[VASP (PBEsol, Makov-Payne)] strained Al₃₈Ga₈In₂N₄₈:Sn with ε = +2%: (+/−) level depth = -0.0808 eV, effective Hubbard U of the defect = 0.258 eV, optical ionization energy = 0.998 eV